{"formula": "gaseous Nb(tBu)F4", "case": "name: (tert-butyl)tetrafluoroniobium", "xc": "binary-encounter-Bethe (BEB) theory on G0W0 levels//ωB97X-D3(BJ)", "remark": "not checked against measurements", "electron-impact ionization rate constant (Maxwellian EEDF, T_e = 2 eV) [m³/s]": 1.9e-16, "electron-impact ionization rate constant (Maxwellian EEDF, T_e = 3 eV) [m³/s]": 2e-15, "electron-impact ionization rate constant (Maxwellian EEDF, T_e = 5 eV) [m³/s]": 1.7e-14, "electron-impact ionization rate constant (Maxwellian EEDF, T_e = 10 eV) [m³/s]": 1.1e-13}
{"formula": "metallic rhodium", "sg": "Fm-3m", "case": "brittle cleavage along a (111) sheet of Ca solutes occupying Rh lattice sites, 4.0 Ca per nm² or 1 per 4 primitive cells of the plane, neutral cell, cut between atomic planes 2.19 Å apart", "xc": "PBEsol on rescaled r2SCAN geometries", "remark": "not checked against measurements; may be of another magnetic state", "relaxed work of separation W_sep (both surfaces combined) [J m-2]": 3.61}
{"formula": "polar Pca2₁ phase of HfO₂ with 6.25 cat.% Ca and 12.5 cat.% Ta", "case": "stress-free, one quasi-random Hf26Ta4Ca2O64 cell, lowest unconstrained path found for polarization reversal in 32 formula units", "xc": "HSE06 on r2SCAN+rVV10 geometries", "remark": "not checked against measurements", "ΔE_sw (switching barrier) [meV per formula unit]": 39.7}
{"formula": "gaseous Zr(OMe)3(OSiMe3)", "case": "name: trimethoxo(trimethylsiloxo)zirconium", "xc": "ωB97X-D3(BJ)", "net Hirshfeld charge on the Zr atom [e]": 0.89, "Hirshfeld charge on each methoxy ligand [e]": -0.21, "sum of Hirshfeld atomic charges over the OSi(CH3)3 ligand [e]": -0.25}
{"formula": "F on O's site in amorphous InGaZnO4 (cooled at 270 K/ps)", "xc": "HSE06 (relaxed in HSE06)", "remark": "a learned potential made the glass; not checked against measurements; a lower hop is often missed; one hop doesn't show how mobile it is", "site-to-site σ of the lowest single-hop barrier, F moving in charge state +1 [eV]": 0.57}
{"formula": "bare AlAs (110) surface", "case": "reaction Te(C2H5)2(g) → TeC2H5* + C2H5* (dissociative adsorption; TeC2H5 goes to the As atom and C2H5 to the Al atom) at two bonded surface atoms (bare Al and bare As), 1.36 nm² cell", "xc": "r2SCAN+rVV10", "remark": "this method missed its lab check on barriers", "E_act (adsorbed reactants → TS) [eV]": 1.63, "ΔE_TS (vs. separated reactants) [eV]": 0.07, "reverse barrier [eV]": 1.67}
{"formula": "amorphous ternary oxide containing gallium and zinc in a mole ratio of 5 to 1", "case": "Ga atom (bonded to 5 O; 3.39 Å from the defect) at an O vacancy with one H 2.1 Å away (charge -1; as H on metal; the missing O was bonded to 3 Ga; the metals nearest to the vacant site are Ga at 1.5 Å, Ga at 1.6 Å, Ga at 2.1 Å, Ga at 3.2 Å and Zn at 3.3 Å)", "xc": "r2SCAN", "remark": "such values missed their lab check; a learned potential made the glass; metals trap two of the electrons", "⁷¹Ga quadrupole coupling C_Q (eQV_zz/h) [MHz]": 26.4, "quadrupole asymmetry parameter η": 0.27}
{"formula": "MoP", "sg": "P-6m2", "case": "Si migration by the interstitial mechanism", "xc": "RPBE on r2SCAN geometries", "remark": "not checked against measurements", "energy barrier for migration parallel to [001] [eV]": 0.84, "barrier to long-range 3D migration [eV]": 1.16, "formation energy of the highest transition state for Si migration, referenced to bulk Si [eV]": 5.45}
{"formula": "threefold-coordinated Si atom with one dangling bond and three C neighbours, near the interface between SiO₂ and 4H-SiC(1-100)", "case": "0.2 Å into the 4H-SiC from interface 1, total charge 0, reaction: Si• + HF → Si-F + H", "xc": "HSE06", "remark": "one path at one site in one model; the released atom ends up bonded, not free; a higher saddle may be missing; the products have a lower arrangement; not checked against measurements", "reverse barrier [eV]": 0.81}
{"formula": "YAG (yttrium aluminum garnet)", "sg": "Ia-3d", "case": "yttrium-site rhenium (Re_Y)", "xc": "r2SCAN with HSE06 band edges", "remark": "spin-orbit coupling matters here, and is left out; less sure for a partly filled d or f shell; an unsure finite-size correction; the host's gap may be too narrow", "trap level E_t − E_v (+3/+2) [eV]": 1.33, "trap depth E_c − E_t (+3/+2) [eV]": 4.92}
{"formula": "nitrogen vacancy (V_N) in the vicinity of the HfO₂/GaN(0001) interface", "case": "1.5 Å into the GaN from interface 1, the Ga face, (0001), of GaN against HfO2", "xc": "TASK", "remark": "one site in one model; the defect moves or rebonds away from this site; includes a wider rearrangement of the stack; the same calculation in HSE06 missed its lab check", "defect transition level (+3/+1) above E_V of GaN [eV]": 1.14}
{"formula": "bare RuAl(110)", "case": "ordered monolayer of the thiol C2H6S (R-SH → RS* + ½ H2, R = ethyl)", "xc": "optB88-vdW on rev-vdW-DF2 geometries", "remark": "this kind of calculation missed its lab check; r2SCAN+rVV10's magnetism here may be an artefact", "surface coverage that minimizes the energy per molecule (out of 3.19, 3.99 and 5.32) [molecules/nm²]": 3.99}
{"formula": "3C-SiC (space group F-43m) with 1.56% of the Si atoms replaced by Zn (7.6×10²⁰ cm⁻³)", "case": "periodic array of neutral dopants, at the undoped r2SCAN lattice, site symmetry -43m", "xc": "r2SCAN", "remark": "not checked against measurements", "average Zn nearest-neighbor distance [Å]": 2.039, "off-centre displacement of zinc [Å]": 0.00, "net magnetisation per impurity atom [Bohr magnetons]": 2, "mean NN distance d_NN of the replaced atom (undoped host) [Å]": 1.887}
{"formula": "the reaction CH3CH2I* → CH3CHI* + H* on Ru(0001) precovered with 2.9 PF3 per nm²", "case": "1.02 nm² cell", "xc": "r2SCAN+rVV10//rev-vdW-DF2", "remark": "not checked against measurements; an adsorbed state may be short-lived", "reaction energy with each species adsorbed separately [eV]": 1.58}
{"formula": "clean (101)-oriented anatase-type TiO₂ surface", "case": "surface Ti atom (bonded to 5 O, and to N of the adsorbate; 0.7 Å below the adsorbate-free surface's top heavy atom) beside intact adsorbed HNMe2, coverage 0.86 per nm²", "xc": "r2SCAN+rVV10", "length of the shortest titanium–oxygen bond [Å]": 1.84, "longest Ti–O bond [Å]": 2.04, "length of the Ti-N bond to the adsorbed species [Å]": 2.29}
{"formula": "copper", "sg": "Fm-3m", "case": "brittle cleavage along a (100) sheet of S solutes occupying Cu lattice sites, 3.92 S per nm² or 1 per 4 primitive cells of the plane, neutral cell, cut between atomic planes 1.79 Å apart", "xc": "r2SCAN", "remark": "not checked against measurements", "change in work of separation per S solute atom vs. the undoped crystal, without surface relaxation [eV]": -1.37, "ideal cleavage strength (rigid separation) [GPa]": 17.2, "peak traction change Δσ_max/σ_max,0 relative to the pure crystal [%]": -26.8}